DFT results

intermetallic HfZr3Ti3Mg [#156] by PBEsol → volume 20.0 Å³/atom
Mn8Sn [I4/mmm] by PET-OMat-S (machine-learned potential) → volume 11.9 Å³/atom
CaZnC2O6 [R-3] by PBEsol → volume 10.6 Å³/atom
Co6NiGe2Si2 [#156] by SevenNet-l3i5 (machine-learned potential) → volume 11.9 Å³/atom